Calculated properties

Within DFT-r2SCAN, Y3NiAl3Sn2 (space group P-62m) is found to have an energy of formation of -0.68 eV/atom.

Y2Si (space group Pnma, #62) was studied in DFT-r2SCAN, where its nearest neighbours (Y–Si) equals 2.90 Å.